r2SCAN gives Al2As4In4NSb in Pm, monoclinic a volume of 25.0 Å3/atom.

r2SCAN gives Fe2Hf3Ni in P4/mmm, tetragonal (+2% [100] uniaxial strain) a lowest ω_opt(Γ) (< 0 if imaginary) of 66.52 cm-1.

HSE06 gives MgMn2Hg2Te5 in Imm2 (on the lattice of MgCd2Hg2Te5) a lowest ω_opt(Γ) (< 0 if imaginary) of 23.04 cm-1.

HSE06 predicts that InK2Sr in P4/mmm, tetragonal has a heat of formation of 0.14 eV/atom.

r2SCAN predicts that Ag2GePSr in I4mm, tetragonal has a density ρ of 6.496 g/cm^3, a mean NN distance of 2.647 Å, a length of lattice vector a of 4.377 Å, a cell length c of 10.86 Å and an average Ag-site bond length (4 nearest neighbors) of 2.677 Å.

r2SCAN+D3(BJ) predicts that AtBiS in P21/m, monoclinic has a smallest first-neighbour distance of astatine of 3.303 Å and a longest At–neighbour distance in the first coordination sphere of 3.415 Å.

SevenNet-l3i5 (machine-learned potential) predicts that Ti2CuAl2 in I4mm has a maximum phonon frequency at Γ (simulation cell) of 347.6 cm-1.

HSE06 gives MnNiO2 in Cmmm (on the lattice of MgNiO2) a maximum local spin moment of 4.346 μ_B.

rigid-ion Morse (force field) predicts that Ca2CoO3 in P-3m1, trigonal has a lowest ω_opt(Γ) (< 0 if imaginary) of 97.87 cm-1.

r2SCAN+D3(BJ) predicts that Cs2NaAlCl6 in Fm-3m has a volume of 26.6 Å3/atom.

revM11 gives Au2Bi2Cs3Rb in Pm, monoclinic a calculated lowest direct band-gap energy E_dir of 4.774 eV.

r2SCAN gives Al4As3P in Amm2, orthorhombic (under an applied pressure of 2 GPa) a volume of 21.7 Å3/atom.

PBEsol gives CdMg2O4Zn in R-3m, rhombohedral (under an applied pressure of 5 GPa) a volume of 10.1 Å3/atom.

HSE06 predicts that platinum(II) oxide in P42/mmc, tetragonal has a calculated bandgap energy of 0.97 eV. Measurements on PtO (phase not stated) find a band gap of 1.3 eV (anodic passive film on the metal).

r2SCAN predicts that Ga5N4Sb in Imm2 (on the lattice of Ga5N4As) has a mean NN distance of 1.991 Å and an average Sb-site bond length (4 nearest neighbors) of 2.508 Å.

r2SCAN gives CaK4Se2SnTe2 in Pm, monoclinic an average distance from the Ca site to its first coordination shell of 2.708 Å.

PBEsol gives Cd4STe3 in I-42m, tetragonal a harmonic mean of the directional hole effective masses of 0.159 mₑ, an isotropic shear modulus μ (Hill approximation) of 14.77 GPa, a Young's modulus E in the Hill approximation of 39.98 GPa, a C11 of 57.45 GPa, a C12 of 39.53 GPa and a C13 of 39.54 GPa.

PBEsol gives BaAuSi2P3 in P21/m a volume of 22.5 Å3/atom.

r2SCAN predicts that GeNa2SnTe4 in Fmm2, orthorhombic (remark: doubtful) has a harmonic mean of the directional hole effective masses of 0.609 mₑ.

LDA gives CdMg4Te5 in I-4m2, tetragonal a volume of 32.4 Å3/atom.

PBEsol gives Al5As3GaP3 in Pmm2, orthorhombic a B0 of 79 GPa.

HSE06 gives BrCs2IO8 in I-4m2, tetragonal a calculated bandgap energy of 4.64 eV.

PET-OMat-S+D3(BJ) (machine-learned potential) gives Br6LuRb3 in R-3, rhombohedral a C44 of 2.50 GPa, a maximum phonon frequency at Γ (simulation cell) of 169.5 cm-1, a Poisson's ratio (Hill) of 0.390, a vL (polycrystal) of 2.139 km/s, a transverse sound velocity vt of the polycrystalline aggregate of 0.909 km/s and a Debye temperature from elastic wave velocities of 90.16 K.

PBEsol predicts that Sr2AuAl in R3m (on the lattice of Sr2PdAl) has a phonon resistivity ρph perpendicular to c at T = 300 K of 44.37 micro-ohm cm, a phonon contribution to the c-axis resistivity at 300 K of 76.31 micro-ohm cm, an electron-phonon coupling parameter of 0.519 and an electron mean free path at 300 K of 3.947 nm.

r2SCAN+D3(BJ)-ATM predicts that Cd2GeSe4 in I-42m, tetragonal has an average high-frequency dielectric constant of 6.141 and a direction-averaged n(0) of 2.478.

MACE-MPA-0 (machine-learned potential) predicts that AlAsInSb in Pmm2, orthorhombic (+2.4% [010] uniaxial strain) has a strain energy of 3.135 meV atom⁻¹ and a uniaxial normal stress (compression negative) of 1.433 GPa.

HSE06 gives BaCaIr2Ge6 in Amm2 a volume of 20.3 Å3/atom.

SevenNet-0 (machine-learned potential) gives AlCuRh in P-3m1, trigonal (remark: doubtful: the cell is unstable against strain in DFT) a B0 of 166 GPa.

r2SCAN gives Al3InSb4 in Amm2, orthorhombic a volume of 30.9 Å3/atom.

MACE-MPA-0 (machine-learned potential) predicts that CaCdO2 in P4/mmm has a CaO–CdO mixing energy (Fm-3m endmembers as reference) of -18.01 meV atom⁻¹.

GW (G0W0@r2SCAN) predicts that CdS2Se2Zn3 in Amm2, orthorhombic (keeping the MgZn3S2Se2 lattice) has a calculated bandgap energy of 2.49 eV.

optB88-vdW predicts that PS3Tl3 in R3m, rhombohedral has a CBM effective mass of 0.56 mₑ.